Computed values

## C2H5/Co(0001)
RPBE//rev-vdW-DF2 results
remark: the same calculation in rev-vdW-DF2 missed its lab check
formation energy (against CH4(g) and H2(g)): 1.99 eV

## CHCHCCHCHC adsorbed on Ni(111)
r²SCAN+rVV10//rev-vdW-DF2 results
remark: the same calculation in rev-vdW-DF2 missed its lab check
formation energy (against CH4(g) and H2(g)): 7.44 eV

## Mo(OH)Cl4 adsorbed on Si-terminated Mo3Si(110)
rev-vdW-DF2 results
remark: this method missed its lab check
formation energy (against Mo(s), HCl(g), H2O(g) and H2(g)): -4.38 eV

## an interstitial N2 molecule in amorphous InGaZnO4, at a site beside a void where it rests at charge 0 as an N2 molecule, with N bonded to no metal, and N bonded to Zn at 2.38 Å, Fermi level at the conduction band minimum, against N2 gas
DD-PBE0 results
remark: a learned potential made the glass; not checked against measurements; without dispersion; one site in one model
formation energy (charge 0): 1.48 eV

## Re (rhenium) (P63/mmc), neutral single vacancy
PBEsol on r²SCAN geometries results
remark: not checked against measurements
formation energy: 3.49 eV

## fluorine interstitial (F_i) in a-In-Ga-Zn-O with In:Ga:Zn = 2:1:2, average over sites, Fermi energy at the conduction band bottom, with respect to ½F2
HISS results
remark: a learned potential made the glass; not checked against measurements
formation energy (charge -1): -3.50 eV

## cyclo-C(CH2CH3)(O)CCCHCH adsorbed on Ru(10-15)
RPBE//rev-vdW-DF2 results
remark: the same calculation in rev-vdW-DF2 missed its lab check
formation energy (against CH4(g), H2O(g) and H2(g)): 8.87 eV

## fluorine substituting for oxygen in amorphous indium gallium zinc oxide (In:Ga:Zn = 4:1:1), site mean, EF set to the CBM, μ values = ½E(F2) and ½E(O2)
HSE results
remark: a learned potential made the glass; not checked against measurements; the sites that gave a value needn't be typical; some sites trap no further electrons; some of its traps are shallow in r2SCAN, and may ionise in a larger cell
formation energy (charge -1): 1.18 eV

## interstitial H2O (molecular or as 2 OH) in a-In-Ga-Zn-O with In:Ga:Zn = 1:3:6, at a site beside a void where it rests at charge 0 as two hydroxyls, with O bonded to Zn at 1.93 Å, Zn at 1.93 Å, and O bonded to Ga at 1.86 Å, Zn at 1.92 Å, Fermi level at the conduction band minimum, against water vapour
HSE results
remark: a learned potential made the glass; not checked against measurements, and a related check on crystals missed; without dispersion; one site in one model; includes a lasting rearrangement of the glass
formation energy (charge 0): -1.63 eV

## V_N near the interfaces of Si3N4 on polar-terminated Al0.25Ga0.75N, interface 2, Al0.25Ga0.75N (000-1) (N face)/amorphous Si3N4, d = 2.3 Å into the Si3N4, site bonded to 3 Si atoms, Fermi level at the VBM of Al0.25Ga0.75N, against N2 molecules
HISS results
remark: one site in one model; the defect moves or rebonds away from this site; not converged with the cell's size; not checked against measurements
formation energy (charge -1): 5.79 eV
formation energy (charge -2): 11.99 eV
formation energy (charge -3): 16.58 eV

## fluorine interstitial (F_i) in a-In-Ga-Zn-O with In:Ga:Zn = 3:2:1, fluoride when the charge is -1, F bridging Ga, In and In at 2.00, 2.30 and 2.51 Å respectively, Fermi level at the CB minimum, chemical potential set by ½F2
r²SCAN results
remark: a learned potential made the glass; not checked against measurements; one site in one model
formation energy (charge -1): -2.98 eV

## atomic Ru adsorbed on Al-terminated RuAl(100) precovered with 9.3 Al per nm², surface cell area 1.07 nm²
rev-vdW-DF2 results
remark: this method missed its lab check on clean surfaces
formation energy (against Ru(s)): -0.27 eV
change in adsorption energy from the clean surface (positive if weaker): -1.80 eV